According to r2SCAN meta-GGA, RbNaIrO4 (P2/c) has an enthalpy of formation of -1.27 eV per atom.
According to r²SCAN+U, Fe<sub>5</sub>O<sub>6</sub>F<sub>2</sub> (No. 5) has an enthalpy of formation of -1.79 eV per atom.
According to DFT (PBE), KYSn (No. 62) has an enthalpy of formation of -0.35 eV per atom.
At the r²SCAN+rVV10 level, Ta<sub>2</sub>VS<sub>6</sub> (No. 8) shows an enthalpy of formation of -1.17 eV per atom.
At the r²SCAN+U level, Rb<sub>2</sub>CrF<sub>4</sub> (No. 139) shows an enthalpy of formation of -2.88 eV per atom.
At the r2SCAN meta-GGA level, CsWSbO6 (Ima2) shows an enthalpy of formation of -2.11 eV per atom.
At the DFT (PBE) level, La2OsIr3Si4 (C222) shows an enthalpy of formation of -0.96 eV per atom.
According to r²SCAN+rVV10, Ag<sub>2</sub>Lu<sub>2</sub>MgTe<sub>5</sub> (No. 160) has an enthalpy of formation of -0.96 eV per atom.